## TaRu4Al3 (Pmmm)
PBEsol results
electronic density of states near the Fermi level (within about 0.2 eV): 0.579 states/eV per atom
GH: 116.3 GPa
E_Hill: 299.4 GPa
Poisson's ratio (Hill): 0.286
longitudinal wave velocity of the polycrystalline aggregate: 6.232 km s⁻¹
polycrystalline transverse sound velocity: 3.409 km s⁻¹

## B11 TiAu (P4/nmm), +2.4% uniaxial strain along [001], other dimensions held
rMS-RPBEl results
electronic density of states near the Fermi level (within about 0.2 eV): 0.525 states/eV per atom
mean Fermi speed: 4.319 10⁵ m/s
energy relative to the unstrained structure: 5.636 meV atom⁻¹
σ_uniaxial (tensile > 0): 4.541 GPa

## HfV3P2 (I4mm), -0.75% biaxial strain in the (110) plane
HSE06 results
electronic density of states near the Fermi level (within about 0.2 eV): 0.467 states/eV per atom
energy relative to the unstrained structure: 2.443 meV atom⁻¹
average in-plane stress (σxx + σyy)/2 (tensile > 0): -3.887 GPa

## Ba2CdSbO6 (Fm-3m)
r2SCAN results
electronic density of states near the Fermi level (within about 0.2 eV): 0.951 states/eV per atom

## PtGe2 (Pnnm)
r2SCAN results
electronic density of states near the Fermi level (within about 0.2 eV): 0.349 states/eV per atom
intraband plasma frequency ωp (isotropic average): 4.323 eV
direction-averaged resistivity scaling figure of merit (ρ0λ): 17.18 10⁻¹⁶ Ω m²

## CHf2Sn MAX phase (P63/mmc, hexagonal), +6.75% shear strain between [1-100] and [0001]
HSE06 results
electronic density of states near the Fermi level (within about 0.2 eV): 0.296 states/eV per atom
energy relative to the unstrained structure: 25.56 meV atom⁻¹
shear stress component: 6.777 GPa

## ScPtSn (F-43m)
WC results
electronic density of states near the Fermi level (within about 0.2 eV): 0.907 states/eV per atom
mean Fermi speed: 3.488 10⁵ m/s

## CoMnNi4 (Pmm2, orthorhombic), at 10 GPa
r2SCAN results
electronic density of states near the Fermi level (within about 0.2 eV): 0.832 states/eV per atom
spin polarization P close to the Fermi level: -64.68 %
largest local spin magnetic moment μ_spin: 3.534 μB